First-principles data

[HSEsol] monoclinic Ti5NbC6 [P2/m, #10]: electronic density of states near the Fermi level (within about 0.4 eV) = 0.160 states/eV per atom
[DFT-r2SCAN] monoclinic In3PAsSb [Pm, #6], Cd atom occupying an In lattice site (site 1 of 6), x_Cd = 8.33%: unit-cell parameter a = 7.615 angstrom, cell parameter along the b axis = 4.321 angstrom, cell parameter along the c axis = 10.75 angstrom, avg. dopant–NN distance (4 neighbors) = 2.644 angstrom, volume change per atom = -0.628 %
[DFT-r2SCAN] orthorhombic Pd2B [Pnnm, #58], Ni atom occupying a Pd lattice site, x_Ni = 6.25%: unit-cell parameter a = 4.691 angstrom, cell parameter along the b axis = 5.107 angstrom, cell parameter along the c axis = 3.132 angstrom, avg. dopant–NN distance (3 neighbors) = 1.998 angstrom, volume change per atom = -1.436 %
[DFT-PBEsol] tetragonal Mo5V4 [I4/mmm, #139], (100) surface plane, film 9.1 angstroms in thickness: surface energy σ = 3.62 J/m2